Q: What does r²SCAN+rVV10 give for a shorted capacitor of polar (Pca21) ZrO2 (001) between IrAl(110) electrodes (8 cation planes thick, CsCl-type IrAl strained to fit the film, abrupt single-domain model, polarization counted from cubic fluorite, polarized from bottom to top, with one O moved from the film's outermost layer into the electrode at the bottom interface, one per 80 Å², neutral cell) (remark: not checked against measurements; an electrode reconstructed)?
A: The distance of the migrated O to its nearest Al in the relaxed structure is 1.76 Å.